[rev-vdW-DF2] AlPd2 (Pnma): magnetic moment per atom = 0.00 μB per atom
[r2SCAN] WTiSi (I4mm): magnetic moment per atom = 0.00 μB per atom
[r2SCAN] IrCuO2 (R-3m): magnetic moment per atom = 0.00 μB per atom
[r2SCAN] Be2IrRh (Fm-3m): magnetic moment per atom = 0.00 μB per atom
[r2SCAN] potassium hexafluoroaluminate (R-3): magnetic moment per atom = 0.00 μB per atom
[r2SCAN+rVV10] SrLi2NF (Cmcm): magnetic moment per atom = 0.00 μB per atom
[r2SCAN] Sc3MgO4 (Pm-3m): magnetic moment per atom = 0.00 μB per atom
[r2SCAN+rVV10] Cs2AlBS4 (C2): magnetic moment per atom = 0.00 μB per atom
[r2SCAN+rVV10] SrB2C2 (P4/mbm): magnetic moment per atom = 0.00 μB per atom
[r2SCAN+rVV10] MgSrCs2Br6 (P-3m1): magnetic moment per atom = 0.00 μB per atom
[PBEsol] RbNaNb2O6 (P4mm): magnetic moment per atom = 0.00 μB per atom
[r2SCAN] potassium carbodiimide (C2/m): magnetic moment per atom = 0.00 μB per atom
[optB86b-vdW] cinnabar-type HgO (P3121): magnetic moment per atom = 0.00 μB per atom
[r2SCAN] AlZn8 (R-3m): magnetic moment per atom = 0.00 μB per atom
[LDA] Th2CuTe6 (Pm): magnetic moment per atom = 0.00 μB per atom
[HSE06] Th2HgN2Te2 (P-4m2): magnetic moment per atom = 0.00 μB per atom
[r2SCAN+rVV10] Cd2Ba4SbAs3 (Cm): magnetic moment per atom = 0.00 μB per atom
[r2SCAN] α-Sn4Ir: magnetic moment per atom = 0.00 μB per atom
[r2SCAN+rVV10] Cu3K2CsAs2 (R-3m): magnetic moment per atom = 0.00 μB per atom
[r2SCAN] K7Cs2O3I3 (P4/mmm): magnetic moment per atom = 0.00 μB per atom
[r2SCAN] Be3ZnSe4 (P-43m): magnetic moment per atom = 0.00 μB per atom
[HSE06] CdThAsN (P4/nmm): magnetic moment per atom = 0.00 μB per atom
[r2SCAN] SbPSO7 (P1): magnetic moment per atom = 0.00 μB per atom
[PBE] TaSi2 (I4/mmm): magnetic moment per atom = 0.00 μB per atom